Calculated properties

Crystal	Case	Functional	Remark	Result
melt-quenched amorphous FeCoB (atomic ratio Fe:Co:B = 50:40:10)	-	DFT (r2SCAN)	a learned potential made the glass; some cells are partly ordered	density 7.96 g/cm³
amorphous Zn64Sn29Ga7 oxide	-	r²SCAN+rVV10	a learned potential made the glass; this method failed its lab check; its conductivities tend to be low	Allen-Feldman thermal conductivity at 300 K 0.807 W/(m K); thermal diffusivity at 300 K 0.304 mm²/s
amorphous Ge43Te57	-	r²SCAN+rVV10	a learned potential made the glass	density 5.480 g/cm³; Young's modulus 26.729 GPa; mean coordination 2.890; mean bond length 2.710 Å; formation energy 0.061 eV/atom
glassy Si3N4	B_i defect, arithmetic mean over sites	hybrid DFT (HSE06)	this method missed its lab check in oxides; a learned potential made the glass; only 1 of 6 sites gave a value	vertical level above valence band (charge +1 to +2) -0.40 eV; vertical level below conduction band (charge +1 to +2) 4.31 eV
glassy boron silicon germanium oxide (Si/(B+Si+Ge) = 0.22, Ge/(B+Si+Ge) = 0.09)	-	r²SCAN+rVV10	a learned potential made the glass	density 2.115 g/cm³; Young's modulus 27.165 GPa; mean coordination of the cations 3.319; mean bond length 1.477 Å; formation energy -2.534 eV/atom
amorphous Hf54Sr46 oxide	-	r²SCAN+rVV10	a learned potential made the glass; this method failed its lab check; its conductivities tend to be low	Allen-Feldman thermal conductivity (100 K) 0.377 W/(m K); Allen-Feldman thermal conductivity (150 K) 0.489 W/(m K); Allen-Feldman thermal conductivity (200 K) 0.567 W/(m K); Allen-Feldman thermal conductivity (250 K) 0.621 W/(m K); Allen-Feldman thermal conductivity (400 K) 0.704 W/(m K); Allen-Feldman thermal conductivity (500 K) 0.729 W/(m K)
glassy tantalum barium lanthanum germanium oxide (Ba/(Ta+Ba+La+Ge) = 0.19, La/(Ta+Ba+La+Ge) = 0.17, Ge/(Ta+Ba+La+Ge) = 0.12)	-	r²SCAN+rVV10	a learned potential made the glass	density 6.88 g/cm³
glassy lanthanum silicon aluminum oxide (Si/(La+Si+Al) = 0.3, Al/(La+Si+Al) = 0.11)	-	r²SCAN+rVV10	a learned potential made the glass	Cahill-Pohl minimum thermal conductivity at 300 K 0.81 W/(m K); Cahill-Pohl minimum thermal conductivity at high temperature 0.89 W/(m K); longitudinal speed of sound 4.80 km/s; transverse speed of sound 2.47 km/s